DFT results

Calculations on an I-on-C substitution in monoclinic B4C (Cm) (substitutional site 2a, coordination number 4 with B ligands, mean bond length at the site 1.56 Å) with HSE (remark: this charge state isn't settled) yield a distance between I and its nearest neighbor B in the +2 charge state of 2.02 angstrom, an off-center displacement of I (charge state +2) of 0.49 angstrom, a distance between I and its nearest neighbor B in the +1 charge state of 2.03 angstrom, an off-center displacement of I (charge state +1) of 0.51 angstrom, a distance between I and its nearest neighbor B in the -2 charge state of 2.05 angstrom and an off-center displacement of I (charge state -2) of 0.56 angstrom.